Computed values

Formula & Space group & Theory & Remark & ΔE$_{mix}$ vs. P4/nmm BaCuTe$_{2}$ and P4/nmm PbCuTe$_{2}$ [meV/atom] \\
\hline
Cu$_{4}$PbBa$_{3}$Te$_{8}$ & I4mm & OFR2 & doubtful: it includes the strain energy of another functional's geometry & -4.164 \\